DFT results

Q: What does r²SCAN give for orthorhombic In5TaZr6 [Cmmm, #65]?
A: The stiffness coefficient c44 is 77.9 GPa, the stiffness coefficient c55 is 85.6 GPa and the stiffness coefficient c66 is 42.2 GPa.

Task: estimate the r²SCAN result for tetragonal Ni2ZrMgSb2 [I-42d, #122].
Answer: stiffness coefficient c11 215 GPa, stiffness coefficient c12 63.8 GPa, stiffness coefficient c13 60.9 GPa, stiffness coefficient c33 211 GPa, stiffness coefficient c44 69.2 GPa and stiffness coefficient c66 65.6 GPa

Q: What does r²SCAN give for monoclinic SnSrO3 [C2/c, #15] (remark: elastically unstable)?
A: The stiffness coefficient c46 is 16.0 GPa.

Task: estimate the r²SCAN result for orthorhombic Ga6Co5 [Immm, #71].
Answer: stiffness coefficient c44 102 GPa, stiffness coefficient c55 45.7 GPa and stiffness coefficient c66 100 GPa

Q: What does r²SCAN+rVV10 give for monoclinic Ag2Rb2GeS4 [C2/c, #15]?
A: The stiffness coefficient c44 is 11.1 GPa, the stiffness coefficient c55 is 12.5 GPa, the stiffness coefficient c66 is 11.3 GPa, the stiffness coefficient c15 is 1.1 GPa, the stiffness coefficient c25 is -1.6 GPa and the stiffness coefficient c35 is -1.3 GPa.

Q: What does r²SCAN give for monoclinic Al2Ag5F12 [C2/m, #12]?
A: The stiffness coefficient c46 is 1.9 GPa.

Q: What does r²SCAN give for LiPd2Sn [Fm-3m]?
A: The stiffness coefficient c11 is 131 GPa, the stiffness coefficient c12 is 115 GPa and the stiffness coefficient c44 is 58.5 GPa.

Q: What does r²SCAN+rVV10 give for hexagonal Au2Ba2AsP [P-6m2, #187]?
A: The stiffness coefficient c11 is 132 GPa, the stiffness coefficient c12 is 45.8 GPa, the stiffness coefficient c13 is 36.2 GPa, the stiffness coefficient c33 is 87.0 GPa and the stiffness coefficient c44 is 33.5 GPa.